{"formula": "the first transition state in the aqueous cleavage of the Si-Si bond of Si(NH2)3-SiH3 (a cluster model of silicon-rich nitride) by F⁻", "case": "3 further explicit waters, etchant at 1 mol/L, associative path; at this point: Si-F forms", "xc": "B3LYP-D4/C-PCM", "Si-Si bond distance (bond to the leaving group) [angstrom]": 2.337, "magnitude of the imaginary frequency ν‡ [cm⁻¹]": 101, "length of the partially formed Si-F bond [angstrom]": 2.357, "angle of the bond being formed to the leaving-group bond [degrees]": 72}
{"formula": "the gas-phase oxidative addition Ru(cymene) + Si2H6 → Ru(cymene)(SiH3)2", "case": "cymene: p-cymene", "xc": "ωB97X-D3(BJ)", "remark": "a species has a lower, rearranged form; a species is a high-lying triplet, not what would really form", "Si···Si separation in the product (cleaved bond) [angstrom]": 2.83, "MBO of the cleaved Si–Si bond in the product": 0.30, "product Ru-Si bond length, shorter new bond [angstrom]": 2.36, "Mayer BO of the shorter new Ru-Si bond in the product": 0.86, "longer new Ru-Si bond length in the product [angstrom]": 2.38, "Ru-Si Mayer bond order of the longer new bond in the product": 0.85}
{"formula": "intermediate in the aqueous oxidation of the Si-Si bond of SiH3-SiH3 (a cluster model of silicon) by HO2⁻", "case": "2 further explicit waters, etchant at 1 mol/L, multistep oxidation; at this point: with the bond whole", "xc": "B3LYP-D4/C-PCM", "Si-Si bond distance (bond to the leaving group) [angstrom]": 2.353}
{"formula": "the first transition state in the aqueous cleavage of the Si-Si bond of SiH2(SiH3)-SiH3 (a cluster model of silicon) by HF", "case": "2 further explicit waters, etchant at 1 mol/L, associative path; at this point: Si-F forms and 2 H transfers", "xc": "B3LYP-D4/C-PCM", "Si-Si bond distance (bond to the leaving group) [angstrom]": 2.350, "magnitude of the imaginary frequency ν‡ [cm⁻¹]": 84, "length of the partially formed Si-F bond [angstrom]": 1.797, "angle of the bond being formed to the leaving-group bond [degrees]": 93}
{"formula": "second transition state in the aqueous cleavage of the Si-Si bond of SiH2F-SiH3 (a cluster model of silicon) by HF with H3O⁺", "case": "3 further explicit waters, etchant at 1 mol/L, its parts already together, associative path; at this point: Si-Si breaks and H transfer", "xc": "B3LYP-D4/C-PCM", "Si-Si bond distance (bond to the leaving group) [angstrom]": 2.856, "magnitude of the imaginary frequency ν‡ [cm⁻¹]": 119}
{"formula": "pre-reactive complex for the oxidative addition reaction MoI4 + Si2H6 → Mo(SiH3)2I4 in the gas phase", "case": "multiplicity = 3", "xc": "ωB97X-D3(BJ)", "scissile Si–Si bond distance [angstrom]": 2.33, "MBO(Si–Si), bond broken by the reaction": 0.94, "bond distance d_Mo–Si of the shorter bond created by the reaction [angstrom]": 4.42, "bond order from Mayer analysis of the shorter Mo–Si bond formed on going from reactants to products": 0.00, "bond distance d_Mo–Si of the longer bond created by the reaction [angstrom]": 4.88, "Mo-Si Mayer index, longer of the reaction's new bonds": 0.00}
{"formula": "TS2, oxidation of Si-Si by H2O2 in water, cluster Si(SiH3)(OH)2-SiH3 (silicon model)", "case": "1 further explicit water, etchant at 1 mol/L, multistep oxidation; at this point: Si-O forms, Si-Si breaks, O-O breaks and H transfer", "xc": "B3LYP-D4/C-PCM", "Si-Si bond distance (bond to the leaving group) [angstrom]": 2.460, "magnitude of the imaginary frequency ν‡ [cm⁻¹]": 402}
{"formula": "the first transition state in the aqueous cleavage of the Si-Si bond of SiF-Si at a corner of a ten-atom cage cut from silicon and capped with H, as on a (111) face (a cluster model of silicon) by acid hydrolysis with H3O⁺", "case": "3 further explicit waters, etchant at 1 mol/L, associative path; at this point: Si-O forms and H transfer", "xc": "B3LYP-D4/C-PCM", "Si-Si bond distance (bond to the leaving group) [angstrom]": 2.427, "magnitude of the imaginary frequency ν‡ [cm⁻¹]": 45, "length of the partially formed Si-O bond [angstrom]": 1.926, "angle of the bond being formed to the leaving-group bond [degrees]": 84}
{"formula": "first intermediate in the aqueous cleavage of the Si-Si bond of Si(NH2)3-SiH3 (a cluster model of silicon-rich nitride) by HF2⁻", "case": "3 further explicit waters, etchant at 1 mol/L, associative path; at this point: adduct", "xc": "B3LYP-D4/C-PCM", "Si-Si bond distance (bond to the leaving group) [angstrom]": 2.357, "length of the new Si-F bond [angstrom]": 1.740, "angle of the new bond relative to the bond to the leaving group [degrees]": 89}
{"formula": "third transition state in the aqueous cleavage of the Si-Si bond of Si(OH)3-Si(OH)3 (a cluster model of silicon) by F⁻", "case": "3 further explicit waters, etchant at 1 mol/L, associative path; at this point: H transfer", "xc": "B3LYP-D4/C-PCM", "Si-Si bond distance (bond to the leaving group) [angstrom]": 3.851, "magnitude of the imaginary frequency ν‡ [cm⁻¹]": 794}
{"formula": "initial TS of Si–Si bond oxidation in Si(OH)3–SiH2F (silicon cluster model) by H2O2 in aqueous solution", "case": "3 further explicit waters, etchant at 1 mol/L, multistep oxidation; at this point: Si-O forms and H transfer", "xc": "B3LYP-D4/C-PCM", "Si-Si bond distance (bond to the leaving group) [angstrom]": 2.347, "magnitude of the imaginary frequency ν‡ [cm⁻¹]": 492}
{"formula": "second transition state in the aqueous oxidation of the Si-Si bond of SiH(OSiH3)(SiH3)-SiH3 (a cluster model of silicon's native oxide) by H2SO5", "case": "3 further explicit waters, etchant at 1 mol/L, its parts already together, multistep oxidation; at this point: Si-O forms, Si-Si breaks, O-O breaks and H transfer", "xc": "B3LYP-D4/C-PCM", "Si-Si bond distance (bond to the leaving group) [angstrom]": 2.408, "magnitude of the imaginary frequency ν‡ [cm⁻¹]": 458}
{"formula": "intermediate in the aqueous cleavage of the Si-Si bond of SiH(SiH3)2-SiH3 (a cluster model of silicon) by HF", "case": "4 further explicit waters, etchant at 1 mol/L, associative path; at this point: adduct", "xc": "B3LYP-D4/C-PCM", "Si-Si bond distance (bond to the leaving group) [angstrom]": 2.470, "length of the new Si-F bond [angstrom]": 1.924, "angle of the new bond relative to the bond to the leaving group [degrees]": 177}
{"formula": "first intermediate in the aqueous oxidation of the Si-Si bond of Si(OH)3-SiH(SiH3)2 (a cluster model of silicon) by H2O2", "case": "3 further explicit waters, etchant at 1 mol/L, multistep oxidation; at this point: adduct", "xc": "B3LYP-D4/C-PCM", "Si-Si bond distance (bond to the leaving group) [angstrom]": 2.357}
{"formula": "third saddle point in the aqueous-phase reaction of OH⁻ with the Si-Si bond of SiH(SiH3)2-SiH3 (Si cluster model)", "case": "4 further explicit waters, etchant at 1 mol/L, associative path; at this point: H transfer", "xc": "B3LYP-D4/C-PCM", "Si-Si bond distance (bond to the leaving group) [angstrom]": 4.062, "magnitude of the imaginary frequency ν‡ [cm⁻¹]": 812}
{"formula": "the second transition state in the aqueous oxidation of the Si-Si bond of SiH(SiH3)2-SiH3 (a cluster model of silicon) by H2O2", "case": "6 further explicit waters, etchant at 1 mol/L, multistep oxidation; at this point: Si-O forms, Si-Si breaks, O-O breaks and H transfer", "xc": "B3LYP-D4/C-PCM", "Si-Si bond distance (bond to the leaving group) [angstrom]": 2.471, "magnitude of the imaginary frequency ν‡ [cm⁻¹]": 531, "length of the partially formed Si-O bond [angstrom]": 2.559, "angle of the bond being formed to the leaving-group bond [degrees]": 42}
{"formula": "the second intermediate in the aqueous cleavage of the Si-Si bond of SiH(SiH3)2-SiH3 (a cluster model of silicon) by F⁻", "case": "2 further explicit waters, etchant at 1 mol/L, associative path; at this point: with the bond broken and a new group on the center", "xc": "B3LYP-D4/C-PCM", "Si-Si bond distance (bond to the leaving group) [angstrom]": 3.694, "length of the new Si-F bond [angstrom]": 1.672, "angle of the new bond relative to the bond to the leaving group [degrees]": 174}
{"formula": "first-formed intermediate of Si-Si bond scission in Si(SiH3)(OH)2-SiH3 (cluster model of silicon) by HF2⁻ in aqueous solution", "case": "1 further explicit water, etchant at 1 mol/L, associative path; at this point: adduct", "xc": "B3LYP-D4/C-PCM", "Si-Si bond distance (bond to the leaving group) [angstrom]": 2.357, "length of the new Si-F bond [angstrom]": 1.784, "angle of the new bond relative to the bond to the leaving group [degrees]": 89}